Crystal & Theory & Remark & Result \\
\hline
gas-phase reaction AsBr3 + NH3 → AsBr2(NH2) + HBr & PBE0-D3(BJ) & - & transition-state imaginary wavenumber (magnitude) 325 cm-1; RTS(N-H) for bond breaking 1.409 Å; RTS(As-Br) for bond breaking 3.501 Å; d(Br-H) of the forming bond in the transition state 1.598 Å; d(As-N) of the forming bond in the transition state 1.896 Å \\
gas-phase reaction Al(EtCp)I2 → AlHI2 + cyclo[C(CHCH3)CHCHCHCH] & PBE0-D3(BJ) & a bond opens before this saddle, over an unknown barrier & ν_imag of the transition state (magnitude) 414 cm-1; r(C···H) of the scissile bond in the transition structure 1.946 Å; r(Al···C) of the scissile bond in the transition structure 3.056 Å; Al–H distance in the transition state, forming bond 1.639 Å \\